- β-Si<sub>3</sub>N<sub>4</sub>(0001) with 6.0 × 10¹⁴ F/cm² and 6.0 × 10¹⁴ NH/cm², etch step (*N)SiF3 + HF(g) → *NH + SiF4(g) (HF breaking the last Si-N back bond; once the site has reacted with 2 HF), A<sub>cell</sub> = 1.50 nm²: r²SCAN+rVV10 (remark: one edge is a state of the slab's back) highest occupied level of the slab (before the step, relative to vacuum) -6.38 eV, lowest unoccupied level of the slab (before the step, relative to vacuum) -1.76 eV, highest occupied level of the slab (after the step, with any gaseous product gone, relative to vacuum) -6.08 eV, lowest unoccupied level of the slab (after the step, with any gaseous product gone, relative to vacuum) -1.47 eV
- F-Ge(110) surface with each top Ge atom singly terminated, etch step (*Ge)(*GeF)2GeF + H2O(g) → (*Ge)(*GeF)GeF(OH) + *GeHF (H2O breaking the Ge-Ge chain bond), A<sub>cell</sub> = 1.36 nm²: r²SCAN+rVV10 (remark: its k-points omit Γ, so the gap may be too wide) highest occupied level of the slab (before the step, relative to vacuum) -7.59 eV, lowest unoccupied level of the slab (before the step, relative to vacuum) -5.52 eV
- α-cristobalite SiO2(101) with 4.9 NH2 per nm², etch step (*O)3Si(NH2) + HCl(g) → (*O)2SiCl(NH2) + *OH (HCl breaking the Si-O back bond), 1.63 nm² cell: r²SCAN+rVV10 (remark: the surface is metastable, as it has a lower form) highest occupied level of the slab (before the step, relative to vacuum) -5.93 eV, lowest unoccupied level of the slab (before the step, relative to vacuum) -0.49 eV, change in the cell's outward dipole (at the transition state, from the surface before the step) -0.55 e Å